Calculated properties

B3LYP-D4/C-PCM predicts that the fourth transition state in the aqueous cleavage of the Ge-O bond of GeF3-OGe(OH)3 (a cluster model of GeO2) by HF (3 further explicit waters, etchant at 1 mol/L, associative path; at this point: H transfer) has a distance between the central Ge and the leaving O of 2.042 Å and an absolute value of the imaginary frequency of 350 cm⁻¹.

PBEsol on r²SCAN geometries predicts that the intrinsic stacking fault on (111) in a random fcc Ir0.25Rh0.75 alloy (without segregation) (remark: the same calculation in r2SCAN missed its lab check) has a stacking fault energy (SFE) of 254 mJ/m².

r²SCAN molecular dynamics predicts that one impact of a neutral 5 eV F atom on bare m-HfO2(-111) surface (incident along the normal, on a line that passes 0.80 Å from O 1.2 Å below the top and 1.59 Å from Hf 1.2 Å below the top, slab at 0 K, depths below the host's highest atom, negative above it) (remark: one trajectory, not a mean) has a projectile–nearest-atom separation at 59.1 fs of 2.13 Å, a projectile–nearest-atom separation at 87.6 fs of 2.44 Å, a projectile–nearest-atom separation at 114.6 fs of 1.95 Å, a projectile–nearest-atom separation at 144.6 fs of 2.12 Å, a projectile–nearest-atom separation at 210.6 fs of 1.94 Å and a projectile–nearest-atom separation at 252.3 fs of 1.96 Å.

rev-vdW-DF2//r²SCAN+rVV10 predicts that the reaction HfCp(NMe2)3 → Hf(C5H5)(NMe2)2* + NMe2* (HfCp(NMe2)3 = (cyclopentadienyl)tris(dimethylamido)hafnium) at a full inhibitor layer of pivalic acid (bound by tBuCOOH → C5H9O2* + ½ H2; 3.8 per nm²), less one molecule per cell, on clean Ru(0001) surface (1.57 nm² cell) (remark: not checked against measurements; the inhibitors move aside, over an unknown barrier) has a saddle-point energy relative to the isolated reactants of 1.46 eV, an activation energy from the adsorbed state of 2.08 eV, a shift of the transition-state energy by the inhibitor, inhibited less uninhibited surface, each at its best site of 3.23 eV and a reaction energy from the separated reactants to the adsorbed products of 0.57 eV.

transition-state theory on HSE06-D3(BJ)//r²SCAN+rVV10 predicts that the reaction O-AlMe2* + N2H4 → O-AlMe(NHNH2)* + CH4 (co-reactant's ligand exchange; following O-H* + AlMe3 → O-AlMe2* + CH4; the grafted Al is bonded to one O and one OH of the surface) on α-cristobalite SiO2(101) with 4.9 single silanols per nm² (1.63 nm² cell) (remark: r2SCAN+rVV10 missed its lab check on barriers) has a log10 of the rate coefficient in s⁻¹ for crossing the barrier out of the adsorbed state at 100 °C of 0.5, a log10 of the rate coefficient in s⁻¹ for crossing the barrier out of the adsorbed state at 200 °C of 2.9, a log10 of the rate coefficient in s⁻¹ for crossing the barrier out of the adsorbed state at 300 °C of 4.4 and a log10 of the rate coefficient in s⁻¹ for crossing the barrier out of the adsorbed state at 400 °C of 5.5.

r²SCAN-D4//ωB97X-D3(BJ) predicts that the dipolar dissociation (DD) channel e⁻ + NbF2Cl2 → Cl⁻ + [NbF2Cl]⁺ + e⁻ (gas phase) (remark: not checked against measurements) has a thermodynamic energy threshold E_thr at 0 K of 8.84 eV.

PBEsol predicts that Ce-substituted Pca2₁ Hf0.25Zr0.75O2, 6.25% of cation sites (stress-free, one quasi-random Zr23Hf7Ce2O64 cell, uniform polarization reversal with oxygen crossing the cation planes, through Pbcm) (remark: the same calculation in r2SCAN+rVV10 missed its lab check; real films switch at far lower fields) has a theoretical intrinsic coercivity from the steepest slope of the polarization-reversal path, forward of 14.8 MV/cm and a backward intrinsic coercive field (maximum-slope estimate from the switching path) of 14.7 MV/cm.

ωB97M-V//ωB97X-D3(BJ) predicts that the dipolar dissociation (DD) channel e⁻ + CHFClBr → H⁻ + [CFClBr]⁺ + e⁻ (gas phase) (remark: not checked against measurements) has a thermodynamic energy threshold E_thr at 0 K of 11.36 eV.

r²SCAN+rVV10 predicts that lutetium-doped Hf0.5Zr0.5O2 in the polar Pca2_1 phase, Lu on 12.5% of cation sites with compensating V_O on 3.12% of O sites (stress-free, one quasi-random Hf14Zr14Lu4O62 cell, uniform polarization reversal with the polar and spacer layers swapping roles) (remark: not checked against measurements) has a ferroelectric switching energy barrier of 40.2 meV per formula unit, a relative energy of the reversed state (initial state = 0, dopants not redistributed) of 36.4 meV per formula unit and a spontaneous polarization Ps (half the switched charge along c) of 41.7 μC/cm2.

transition-state theory on rev-vdW-DF2//r²SCAN+rVV10 predicts that the reaction Al(CH3)3(g) + NH2* → NH(Al(CH3)2)* + CH4(g) (exchange with a surface group; the two bonds swap partners) at a surface Ga atom on otherwise H-terminated GaN(0001) (H on three top atoms in four, a neighbouring Ga bears H, 1.05 nm² cell) (remark: not checked against measurements; other bonds change too; the surface rearranged as it relaxed) has a lg(r/s⁻¹) per free surface site, gas → TS, 1 Torr, 700 °C of 0.8, a lg(r/s⁻¹) per free surface site, gas → TS, 1 Torr, 900 °C of 0.6 and a lg(r/s⁻¹) per free surface site, gas → TS, 1 Torr, 1100 °C of 0.5.

r²SCAN+rVV10 predicts that the reaction AlCl3(g) → AlCl2* + Cl* (dissociative adsorption; AlCl2 goes to the C atom and Cl to the Si atom) at an atom of a step's edge and the lower terrace's nearest (bare C and bare Si) on otherwise H-covered 4H-SiC(0001) with bilayer steps (2.62 nm² cell) has a change in zero-point energy on adsorption, before reaction of 0.07 eV.

r2SCAN predicts that Sc3Rh5B2 in No. 127 (r2SCAN structure) has a Sharvin conductance per unit area through the (001) plane of 0.568 ×10¹⁵ S/m², a Sharvin conductance per unit area through the (100) plane of 0.298 ×10¹⁵ S/m², a Sharvin conductance per unit area through the (110) plane of 0.272 ×10¹⁵ S/m², a Sharvin conductance per unit area through the (101) plane of 0.560 ×10¹⁵ S/m² and a Sharvin conductance per unit area through the (111) plane of 0.552 ×10¹⁵ S/m².

rev-vdW-DF2 gives AlHF2(a) → AlHF(a) + F(a) on the Mo(110) facet (remark: this method missed its lab check; a bond is so stretched that an adsorbate may be little more than its pieces) a transition-state energy relative to the adsorbed reactant of 0.58 eV.

CCSD(T)//ωB97X-D3(BJ) predicts that the SiHClBr⁺ + Cl + 2e⁻ channel in electron ionization of gaseous SiHCl2Br (remark: not checked against measurements) has a thermodynamic energy threshold E_thr at 0 K of 12.36 eV.

transition-state theory on HSE06-D3(BJ)//r²SCAN+rVV10 (no better than guessing on published processes) predicts that the initial uptake of methylsilane with no inhibitor on clean Si(100)-p(2×2) with buckled dimers vs. amorphous HfO2 with 6.7 OH/nm² (precursor at 10 Pa) (remark: r2SCAN+rVV10 missed its lab check on sticking probabilities; first steps on ideal surfaces, not a film's selectivity; one patch of a glass that a learned potential made; the limits are for a further step that takes 1 s or no time; this approach missed its lab check on selectivity; uptake on bare Si may be too low) has a lower bound on log10 of the ratio of the uptake rate on bare Si to that on HfO2 at 600 °C of 2.7 and a high end of the range of log10(rate of uptake on adsorbate-free Si / rate on HfO2) at 600 °C of 3.8.

r²SCAN+rVV10 gives tetragonal (P42/nmc) HfO2:Pb with Pb at a cation-site fraction of 3.12% and compensating V_O at an O-site fraction of 1.56% (stress-free, one quasi-random Hf31PbO63 cell) (remark: the tetragonal cell is distorted, and is tetragonal only on average) a ρ of 10.526 g/cm^3 and an effective polar phonon wavenumber of 259 cm⁻¹.